Simulation summary

crystal & space group & case & theory & bulk modulus B0 [GPa] \\
\hline
Bi3Zn2Mg2Cs & R-3m, No. 166 & - & PET-MAD-S 1.6 (machine-learned potential) & 27 \\
Na2TiN2 & P-3m1 & - & HSE & 42 \\
In6N5As & P31m, No. 157 & - & GGA-PBEsol & 115 \\
MgAlInSiO6 & R3 & - & MACE-MPA-0 (machine-learned potential) & 175 \\
CoPtNi2Al4 & I4mm & - & PET-OMat-S (machine-learned potential) & 163 \\
Cu4Ir & Immm, No. 71 & - & SevenNet-l3i5 (machine-learned potential) & 197 \\
SnHgGePAs & Pm, No. 6 & - & PET-MAD-S 1.6 (machine-learned potential) & 43 \\
GaAlN2 & P-3m1, No. 164 & - & r²SCAN & 260 \\
GaB2NSb2 & P3m1, No. 156 & - & r²SCAN & 104 \\
ZrMo3 & Fm-3m & - & EAM (force field) & 234 \\
MoTa7 & R-3m, No. 166 & - & PET-OMat-S (machine-learned potential) & 191 \\
Ni3IrPt4 & I4/mmm & - & SevenNet-l3i5 (machine-learned potential) & 252 \\
Ni2MnNb & I4/mmm, No. 139 & - & MACE-MPA-0 (machine-learned potential) & 157 \\
BiYNa2O4 & P2/m, No. 10 & - & GGA-PBEsol & 81 \\
Al2Mn7 & P-3m1, No. 164 & - & PET-OMat-S (machine-learned potential) & 123 \\
Cu7Au3 & C2/m, No. 12 & - & r²SCAN & 160 \\
CaSiSeO6 & P312, No. 149 & - & r²SCAN & 141 \\
In2Ti6O & Fm-3m, No. 225 & - & SevenNet-0 (machine-learned potential) & 147 \\
Li3Mg & Fm-3m & on the lattice of Li3Tl & WC & 26 \\
Ba3GeO5 & P-43m, No. 215 & - & GGA-PBEsol & 78 \\
Sn3Ni2Co & P-3m1, No. 164 & - & GGA-PBEsol & 133 \\
AgCd2InSe4 & Cm & - & PET-MAD-S 1.6 (machine-learned potential) & 44 \\
AuZnNi8Lu2 & P-4m2, No. 115 & - & PET-OMat-S (machine-learned potential) & 148 \\
LiRu5Hf4 & P4/mmm, No. 123 & same cell size and shape as Hf4Ru5Zn & MACE-MPA-0 (machine-learned potential) & 150 \\